DFT results

IrLaGeN (100) (P4/nmm, no. 129), 10.1 Å film; DFT-r2SCAN; surface energy: 1.41 J/m²
Cu5CoTi6 (010) (Cmm2, no. 35), 12.9 Å film; MACE-MPA-0 (machine-learned potential); surface energy: 1.60 J/m²
Zn3MgO4 (110) (Cmcm, no. 63), 11.0 Å film; DFT-HSE06 (remark: doubtful: it includes the strain energy of another functional's geometry); surface energy: 0.83 J/m²
Ga2Au8Sb (110) (C2/m, no. 12), 3.7 Å film; DFT-r2SCAN (remark: doubtful: it includes the strain energy of another functional's geometry); surface energy: 0.72 J/m²
AlB2-type yttrium diboride (10-11), 11.4 Å film; SG4 (remark: doubtful: it includes the strain energy of another functional's geometry); surface energy: 2.01 J/m²
CdZn3S3Se (Cm), (010) surface, 9.8 Å film; DFT (LDA) (remark: doubtful: it includes the strain energy of another functional's geometry); surface energy: 0.50 J/m²
SnAgBaNaSe4 (100) (I-4, no. 82), 7.4 Å film; DFT-HSE06; surface energy: 0.20 J/m²
Pd2La2Ge (101) (P4/mbm, no. 127), 10.6 Å film; MACE-MPA-0 (machine-learned potential); surface energy: 0.85 J/m²
NaCaCoH6 (F-43m), (110) surface, 4.9 Å film; DFT-r2SCAN; surface energy: 0.62 J/m²
Cr2CoSe4 (001) (C2/m, no. 12), 16.3 Å film; PET-OMat-S (machine-learned potential); surface energy: 1.04 J/m²
InHf4C2As (11-20) (P-6m2, no. 187), 6.7 Å film; r2SCAN+SOC (remark: doubtful: it includes the strain energy of another functional's geometry); surface energy: 2.18 J/m²
Ti6ZrSb6 (10-11) (P6/mmm, no. 191), 8.6 Å film; PET-MAD-S 1.6 (machine-learned potential); surface energy: 1.12 J/m²
CoFe5Mn2 (11-20) (P-6m2, no. 187), 3.7 Å film; MACE-MPA-0 (machine-learned potential); surface energy: 2.49 J/m²
Co3Ni (Pmmn), (100) surface, 6.0 Å film; DFT-r2SCAN (remark: doubtful: it includes the strain energy of another functional's geometry); surface energy: 2.25 J/m²
AgCo (10-10) (P-3m1, no. 164), 9.3 Å film; r2SCAN+rVV10 (remark: doubtful: it includes the strain energy of another functional's geometry); surface energy: 1.24 J/m²
InZn2Ba4 (10-11) (R-3m, no. 166), 9.8 Å film; DFT-PBEsol; surface energy: 0.32 J/m²
Ti3CN2 (001) (P4/nmm, no. 129), 12.7 Å film; DFT-HSE06 (remark: doubtful: it includes the strain energy of another functional's geometry); surface energy: 1.87 J/m²
Sn3Pd2 (0001) (P6_3/mmc, no. 194), 13.0 Å film; PET-OMat-S (machine-learned potential); surface energy: 0.62 J/m²
Al2Zn3Mg2 (110) (C2/m, no. 12), 11.1 Å film; DFT-HSE06 (remark: doubtful: it includes the strain energy of another functional's geometry); surface energy: 0.86 J/m²
Zn3Ca2 (100) (Immm, no. 71), 6.6 Å film; DFT-HSE06 (remark: doubtful: it includes the strain energy of another functional's geometry); surface energy: 0.80 J/m²
GaP (P42/mnm), (001) surface, 3.8 Å film; SCAN+rVV10 (remark: doubtful: it includes the strain energy of another functional's geometry); surface energy: 0.78 J/m²; vs observed: GaP (F-43m): surface energy = 2 J/m² (single crystal, (111) face, indentation bend fracture)
ZrY2Sb3 (100) (I4/mmm, no. 139), 8.5 Å film; DFT (LDA) (remark: doubtful: it includes the strain energy of another functional's geometry); surface energy: 1.24 J/m²
FeRuP4 (110) (P2/m, no. 10), 12.2 Å film; DFT (LDA) (remark: doubtful: it includes the strain energy of another functional's geometry); surface energy: 1.81 J/m²
Ga5IrSc3 (10-10) (P-62m, no. 189), 22.8 Å film; PET-MAD-S 1.6 (machine-learned potential); surface energy: 1.62 J/m²